Computed values

Task: estimate the PBEsol result for La$_{2}$P$_{2}$PdPt [#187].
Answer: theoretical energy band gap 0.00 eV

Q: What does EV93 give for Rb2SeCl4Br2 [I4/mmm]?
A: The theoretical energy band gap is 2.22 eV.

Q: What does PBEsol give for Ag8Ga [I4/mmm]?
A: The lowest zone-center optical phonon frequency (negative if imaginary) is 87.13 cm⁻¹.

Q: What does PBEsol give for Hg2SiSeS3 [P1]?
A: The mean atomic volume is 23.3 Å³ per atom.

In the lab, SnO2 (P42/mnm) shows a band gap of 3.59 eV (rutile, direct forbidden).
Task: estimate the HSE12s result for rutile SnO2 [P42/mnm].
Answer: theoretical energy band gap 3.61 eV

In the lab, BN (P63/mmc) shows a = 2.504, c = 6.661 Å (hexagonal (h-BN)).
Q: What does r²SCAN+rVV10 give for h-boron nitride [#194] (remark: doubtful)?
A: The unit-cell edge length c is 6.526 angstrom.

Task: estimate the PBEsol result for BaN$_{2}$Ti [#129] (keeping the BaHfN$_{2}$ lattice) (remark: doubtful: two programs disagree under PBEsol).
Answer: theoretical energy band gap 0.62 eV

Task: estimate the TASK result for CdLiO$_{4}$P [#82] (remark: doubtful).
Answer: m$_{h}$* (harmonic average over directions) 3.925 m_e

Q: What does HSE06+BSE give for ordered Mg$_{0.5}$Zn$_{0.5}$S [#156] (+2% uniaxial deformation along [1-100])?
A: The refractive index at 589 nm including excitonic effects is 2.401.

Q: What does HSE06 give for In3Al2P4Bi [R3m]?
A: The theoretical energy band gap is 0.34 eV.

Q: What does N12 give for LiO$_{6}$ScSn$_{2}$ [#146] (+1.2% uniaxial deformation along [0001])?
A: The elastic strain energy is 0.810 meV atom⁻¹ and the longitudinal stress in uniaxial tension (+) or compression (−) is 2.233 GPa.

Q: What does HSE06 give for CuTi$_{4}$Zn [#123]?
A: The bulk elastic modulus is 128 GPa.

Task: estimate the PET-OMat-S (machine-learned potential) result for HfSc$_{2}$Se$_{4}$ [#65] (remark: without LO-TO splitting).
Answer: highest-frequency Γ mode without LO–TO splitting 257 cm⁻¹

Q: What does PET-OMat-S (machine-learned potential) give for gallium(II) oxide [#71] (biaxial ε$_{∥}$ = +4.5%, (001) plane)?
A: The mean atomic volume is 15.0 Å³ per atom.

Task: estimate the PBE0 result for CsCl-type potassium hydride [#221] (biaxial ε$_{∥}$ = -2.4%, (001) plane) (remark: without LO-TO splitting).
Answer: highest-frequency Γ mode without LO–TO splitting 450 cm⁻¹

Q: What does PBEsol give for ordered Sn$_{0.2}$Ge$_{0.8}$S$_{0.2}$Se$_{0.8}$ [#160] ([0001] axis strained by -3%, remaining dimensions unchanged) (remark: doubtful: it relaxed to a cell whose proportions differ from the given one's by over 8%; without LO-TO splitting)?
A: The highest-frequency Γ mode without LO–TO splitting is 232 cm⁻¹.